First-principles data

Ge3SiO8 [P3221] by r2SCAN0 -> magnetization M 0.00 Bohr magnetons per atom
MgMoN₂ [P6₃/mmc, hexagonal] by r2SCANh -> E_form -1.06 eV atom⁻¹